Computed values

| Formula | Case | Method | Remark | Energy of the transition state relative to the gas-phase reactant [eV] |
|---|---|---|---|---|
| reaction Ru(tmm)(CO)3* → Ru(tmm)(CO)2* + CO* on Ru(10-15) precovered with 8.9 CO per nm² | 1.69 nm² cell, tmm: trimethylenemethane | rev-vdW-DF2 | this method missed its lab check on clean surfaces' barriers | -2.61 |